Formula, Symmetry, Functional, V/N [Å³ per atom]
Cu2MoO4, R-3, r2SCAN+U, 15